Simulation summary

* spinel CoCr2O4 (space group Fd-3m): r2SCAN+U net spin moment 0.43 μ_B/atom; vs observed: saturation moment per atom 0.0257 μB (spinel)
* TlTeI₃ (space group P1): HSE06, with r2SCAN's spin-orbit correction calculated photodiode band gap 2.14 eV
* CrB-type VB (space group Cmcm), (131) surface: r²SCAN surface energy σ 3.92 J/m²
* chalcopyrite MgSnAs2 (space group I-42d), temperature: 900, bands: hse06, carriers: electrons, doping: 19: strained cells' levels (r2SCAN, without spin-orbit coupling) CBM deformation potential E_def 4.3 eV
* CrTiSbO₆ (space group P4₂nm): derived from displacements and Berry phases for the dielectric response (r2SCAN+U) average frequency ω_avg of the polar lattice vibrations 330 cm-1
* Ca₂La₂In₂N (space group I4₁/amd): Boltzmann equation in the hybrid HSE06 wave-like tunneling fraction of κ_L at 300 K from the Boltzmann transport equation with HSE06 9.08 %, HSE06 mean relative line width of the phonon modes at 300 K from the Peierls-Boltzmann equation 2.02 %
* beta-GeSe₂: r2SCAN+D4 modulus of rigidity 9 GPa, Young's modulus of elasticity 22 GPa; vs observed: GeSe2 (amorphous): shear modulus 10 GPa, Young's modulus 27.5 GPa
* Y₂Ni₃Si₅ (space group Ibam), (101) face, spin-unpolarized: r²SCAN work function Φ 4.14 eV
* CsTm₂Cu₃Se₅ (space group Cmcm): r²SCAN (remark: 4f moments left out) net spin moment 0.00 μ_B/atom
* CrP2O7 (space group P21): r²SCAN bulk modulus B_0 71 GPa
* FeIn₃ (space group P4₂/mnm), (112) face: r²SCAN surface energy σ 0.77 J/m²
* Nb₄GaB (space group Cmcm): r²SCAN volume 15.2 Å³ per atom